DFT (PBEsol) gives a (10-10) slab of Co3Ni in P63/mmc, No. 194 (8.5-Å-thick slab) a net spin moment of 1.5 Bohr magnetons per atom.
MS-B86bl gives a (11-20)-oriented slab of TiTaZnC (around 9 Å in thickness, indices relative to the ordered structure's axes, outermost Ti exchanged for Hf) a N(E) within ~0.2 eV of E_F of 0.524 states/eV per atom.
DFT (r2SCAN) gives K(Sr) in Sr2CoPdN in P4/mmm, No. 123 (1/12 substitution) a N(E) within ~0.4 eV of E_F of 0.413 states/eV per atom.
hybrid DFT (HSE06) gives a (100)-oriented slab of NbFe4B2 (around 8 Å in thickness, indices relative to the ordered structure's axes, outermost Fe exchanged for Os) a theoretical bandgap energy of 0.0 eV.
DFT (r2SCAN) gives Ni(Cu)^0 in HfNiCuIn in P-3m1, No. 164 (32-atom host supercell) a N(E) within ~0.4 eV of E_F of 0.490 states/eV per atom.
PET-OMat-S (machine-learned potential) predicts that a (10-10) slab of SrMgAg2Ga2 in P-3m1, No. 164 (11.6-Å-thick slab) has a specific surface energy of 0.9 J/m².
DFT (r2SCAN) predicts that a (11-20) slab of ZrTiAs2 in P63mc, No. 186 (3.7-Å-thick slab) has a specific surface energy of 1.1 J/m².
DFT (PBEsol) predicts that K4Si2As3P in Cm, No. 8 has a directionally averaged hole effective mass (harmonic mean) of 0.837 m₀, a VRH shear modulus G of 11.59 GPa, a VRH-averaged elastic modulus E of 29.96 GPa, a highest zone-center phonon frequency of the computed cell of 456.6 cm⁻¹, an energy relative to the composition-weighted average of K2SiP2 and K2SiAs2 in their Ibam forms of 1.356 meV atom⁻¹ and a ν (Hill average) of 0.292.
BEEF-vdW gives La(Ba) in Ba2SrGa in P4/mmm, No. 123 (1/16 substitution) (remark: doubtful: it includes the strain energy of another functional's geometry) a substitutional energy of 0.2 eV.
PBEsol+DMFT gives Pd substituting for Ru in VMnRuZn in F-43m (1 in 8) a maximum long-time d-shell magnetic moment in the paramagnetic phase of 2.263 μB and an instantaneous d-shell moment (maximum over sites) of 2.827 μB.
DFT (r2SCAN) gives Sc(Y) in CaCu5-type YFe5 in P6/mmm, No. 191 (1/6 substitution) a unit-cell parameter a of 5.100 Å, a length of lattice vector c of 3.942 Å, a ⟨d⟩ from the doped site to its 18 NNs of 3.090 Å and a volume change per atom of -1.012 %.
hybrid DFT (HSE06) predicts that Sr(Y) in YFeC in P42/mmc, No. 131 (1/8 substitution) (remark: doubtful) has a net μ_spin per cell of 21.19 μB.
HSEsol gives a (100) slab of YZnSn2 in P4/nmm, No. 129 (8.6-Å-thick slab) a N(E) within ~0.2 eV of E_F of 0.330 states/eV per atom.
DD-PBE0 predicts that Pb substituting for Al in K2AlH5 in P4/mmm (1 in 4) has a theoretical E_LUMO − E_HOMO of 1.501 eV, a net μ_spin per cell of 0.998 μB and a largest local magnetic moment (spin contribution) of 0.202 μB.
hybrid DFT (HSE06) gives a (11-20) slab of La2RhAs2 in P63/mmc, No. 194 (4.2-Å-thick slab) a N(E) within ~0.2 eV of E_F of 0.612 states/eV per atom.
hybrid DFT (HSE06) predicts that a (11-20) slab of Mg2CdZnSe4 in P3m1, No. 156 (4.2-Å-thick slab) has a specific surface energy of 0.3 J/m².
hybrid DFT (HSE06) gives Hf6PdAs2 in P31m, No. 157 a N(E) within ~0.4 eV of E_F of 0.438 states/eV per atom.
DFT (PBEsol) predicts that a (001) slab of BaTiO3 in C2/m, No. 12 (18.1-Å-thick slab) has a specific surface energy of 0.7 J/m².
DFT (PBEsol) predicts that a (100) slab of Rh3Pt7 in C2/m, No. 12 (20.6-Å-thick slab) has a WF of 5.0 eV.
DFT (PBEsol) predicts that Au(Pt) (site 2 of 2) in MgScPt4Si2 in Amm2, No. 38 (1/12 substitution) has a substitutional energy of 0.9 eV.
hybrid DFT (HSE06) gives a (101) slab of Mg4NiCu in P4/mcc, No. 124 (4.0-Å-thick slab) (remark: doubtful) a N(E) within ~0.2 eV of E_F of 0.415 states/eV per atom.
DFT (r2SCAN) gives Rb2KPdF6 in I4/m, No. 87 a unit-cell parameter a of 6.158 Å and a length of lattice vector c of 9.450 Å.
DFT (PBEsol) gives the (11-20) surface of BaSrCuGe in R3m (8.6 Å film) a WF of 2.7 eV.
hybrid DFT (HSE06) gives a (100) slab of CaPdAlSi2 in I-4m2, No. 119 (4.1-Å-thick slab) a WF of 3.9 eV.
rVV10 predicts that Ag(Hg) in CdHgTe2 in P3m1, No. 156 (1/9 substitution) has a theoretical E_LUMO − E_HOMO of 0.000 eV.
hybrid DFT (HSE06) predicts that Pt5Zn2Al in Pbam (remark: doubtful: it includes the strain energy of another functional's geometry) has a heat of formation of -0.8 eV atom⁻¹.
WC predicts that a (110) slab of CaLaPdAu in F-43m, No. 216 (12.7-Å-thick slab) has a WF of 2.8 eV.
DFT (PBEsol) gives AgCu9 in Pmmm, No. 47 a heat of formation of 0.0 eV atom⁻¹.
WC predicts that Vac(Au)^0 in PdAu2Ag5 in Pbam, No. 55 (32-atom cell, chemical potentials of the pure elements) (remark: doubtful: it includes the strain energy of another functional's geometry) has a formation energy E_f of 1.5 eV.
hybrid DFT (HSE06) gives a (0001) slab of MgAg3 in P63/mmc, No. 194 (7.1-Å-thick slab) a N(E) within ~0.2 eV of E_F of 0.357 states/eV per atom.
HSE06+BSE gives the (100) surface of ScCuOS in P4/nmm (3.6 Å film) a lowest direct exciton binding energy of 1.286 eV and an energy of the lowest optically active exciton of 1.248 eV.
hybrid DFT (HSE06) predicts that a (10-11) slab of trigonal BaSi2 in P-3m1, No. 164 (11.6-Å-thick slab) has a theoretical bandgap energy of 0.0 eV. When bulk BaSi2 (phase not stated) is measured, the band gap is 1.3 eV (indirect, approximate).